{"formula": "4H-gold", "case": "[0001] axis strained by +1.5%, remaining dimensions unchanged", "xc": "RPBE", "remark": "doubtful: the k-mesh, or the interpolation on it, may be too coarse", "near-Fermi-level density of states (DOS, window half-width ≈ 0.2 eV) [states/eV per atom]": 0.297}
{"formula": "CoNiSi2", "sg": "Pmn21", "case": "+1% biaxial strain in the (001) plane", "xc": "DFT (PBE)", "near-Fermi-level density of states (DOS, window half-width ≈ 0.2 eV) [states/eV per atom]": 0.333}
{"formula": "NbTaN2", "sg": "P-6m2, no. 187", "xc": "optB88-vdW", "near-Fermi-level density of states (DOS, window half-width ≈ 0.2 eV) [states/eV per atom]": 0.074}
{"formula": "KFe2Sb2", "sg": "I4/mmm", "case": "on the lattice of KFe2As2", "xc": "SCAN", "remark": "doubtful", "near-Fermi-level density of states (DOS, window half-width ≈ 0.2 eV) [states/eV per atom]": 0.300}